Simulation summary

At the DFT-r2SCAN level, TaFrB2O6 (space group No. 31) shows a ratio of bulk to shear moduli (K/G) of 3.10, a P-wave velocity VP of 5.08 km/s, a vt of 2.42 km/s, an average speed of sound of 2.72 km/s, a TD of 330 K and a minimum lattice contribution to the thermal conductivity of 0.92 W/(m·K).

According to DFT-r2SCAN, orthorhombic perovskite barium metaplumbate has a ratio of bulk to shear moduli (K/G) of 2.86, a P-wave velocity VP of 4.58 km/s, a vt of 2.24 km/s, an average speed of sound of 2.51 km/s, a TD of 298 K and a minimum lattice contribution to the thermal conductivity of 0.80 W/(m·K). In the lab, BaPbO3 (phase not stated) shows a Debye temperature of 166 K (oxygen-deficient, n-type).

At the DFT-r2SCAN level, RhNi2P (space group No. 63) (remark: metallic, and in good metals electrons carry most of the heat) shows a ratio of bulk to shear moduli (K/G) of 3.11, a P-wave velocity VP of 6.09 km/s, a vt of 2.89 km/s, an average speed of sound of 3.25 km/s, a TD of 429 K and a minimum lattice contribution to the thermal conductivity of 1.3 W/(m·K).

According to DFT-r2SCAN, AgPbF4 (space group I4/mcm) has a ratio of bulk to shear moduli (K/G) of 3.33, a P-wave velocity VP of 3.71 km/s, a vt of 1.72 km/s, an average speed of sound of 1.94 km/s, a TD of 230 K and a minimum lattice contribution to the thermal conductivity of 0.63 W/(m·K).

According to r2SCAN+U, NiFeB2O6 (space group No. 148) (remark: metallic, and in good metals electrons carry most of the heat) has a ratio of bulk to shear moduli (K/G) of 2.00, a P-wave velocity VP of 7.93 km/s, a vt of 4.35 km/s, an average speed of sound of 4.85 km/s, a TD of 699 K and a minimum lattice contribution to the thermal conductivity of 2.2 W/(m·K).

According to DFT-r2SCAN, AlAu4Ti (space group No. 12) (remark: metallic, and in good metals electrons carry most of the heat) has a ratio of bulk to shear moduli (K/G) of 3.37, a P-wave velocity VP of 3.93 km/s, a vt of 1.81 km/s, an average speed of sound of 2.04 km/s, a TD of 238 K and a minimum lattice contribution to the thermal conductivity of 0.64 W/(m·K).

According to DFT-r2SCAN, GaInAuZr (space group No. 47) (remark: metallic, and in good metals electrons carry most of the heat) has a ratio of bulk to shear moduli (K/G) of 2.29, a P-wave velocity VP of 4.22 km/s, a vt of 2.22 km/s, an average speed of sound of 2.48 km/s, a TD of 277 K and a minimum lattice contribution to the thermal conductivity of 0.67 W/(m·K).

At the r2SCAN+U level, manganese(II) phosphate fluoride (space group No. 15) shows a ratio of bulk to shear moduli (K/G) of 2.54, a P-wave velocity VP of 6.63 km/s, a vt of 3.37 km/s, an average speed of sound of 3.77 km/s, a TD of 491 K and a minimum lattice contribution to the thermal conductivity of 1.4 W/(m·K).